1. W at the Cu Σ3 (111)[1-10] symmetric tilt GB (fcc), one solute per 0.66 nm² of boundary area: DFT (PBEsol) (remark: the same calculation in r2SCAN missed its lab check) segregation energy from a substitutional site in bulk Cu (negative if bound) (most stable site) -0.03 eV